Task: estimate the rev-vdW-DF2 result for GeSi₃C₃Sn (space group P3m1, No. 156) (+1% (0001) biaxial strain).
Answer: strain perpendicular to the (0001) plane -0.163 %